HSE06 gives V3Cu (Cmmm) a near-Fermi-level density of states (DOS, window half-width ≈ 0.2 eV) of 0.664 states/eV per atom and an average band velocity magnitude at EF of 4.111 10⁵ m/s. PBEsol gives TiIr2In (P4/mmm) (at the lattice parameters of ScIr2In) a near-Fermi-level density of states (DOS, window half-width ≈ 0.2 eV) of 0.650 states/eV per atom, an average band velocity magnitude at EF of 3.335 10⁵ m/s, a ħω_p (directional average) of 3.901 eV, an in-plane Drude plasma frequency of 1.625 eV, an unscreened plasma frequency along c of 6.354 eV and a bulk resistivity × MFP, directional mean of 15.77 10⁻¹⁶ Ω m². optB88-vdW gives Mn2CoIn (F-43m) (remark: not the ground state) a near-Fermi-level density of states (DOS, window half-width ≈ 0.2 eV) of 0.774 states/eV per atom, an average band velocity magnitude at EF of 2.915 10⁵ m/s, a degree of spin polarisation around EF of -34.33 % and a maximum atom-resolved spin moment of 3.353 μ_B. WC predicts that Ag2Zn4AlSi (P-6m2) has a near-Fermi-level density of states (DOS, window half-width ≈ 0.2 eV) of 0.305 states/eV per atom. BLYP predicts that Ni3Sn4 (C2/m) (+2.4% shear strain between [010] and [100]) has a near-Fermi-level density of states (DOS, window half-width ≈ 0.2 eV) of 0.425 states/eV per atom. PBEsol gives AgNi4Sn (F-43m) (at the lattice parameters of AgCu4Sn) a near-Fermi-level density of states (DOS, window half-width ≈ 0.2 eV) of 1.203 states/eV per atom. HSE06 gives YSc3Pd4 (P4/mmm) a near-Fermi-level density of states (DOS, window half-width ≈ 0.2 eV) of 0.495 states/eV per atom. LDA predicts that LaY2In (P4/mmm) has a near-Fermi-level density of states (DOS, window half-width ≈ 0.2 eV) of 0.932 states/eV per atom and an average band velocity magnitude at EF of 2.973 10⁵ m/s.